Simulation summary

[r²SCAN] Ba2ZrTaO6 (P4/mmm): cell volume per atom = 14.3 Å^3/atom